Calculated properties

| crystal | space group | theory | average volume per atom [Å3/atom] |
|---|---|---|---|
| Li2Zn3O4 | P-4m2 | DFT-r2SCAN | 10 |
| intermetallic HfNiAl | P-62m | DFT-r2SCAN | 15 |
| Zr2BeB3 | P6/mmm | DFT-r2SCAN | 11 |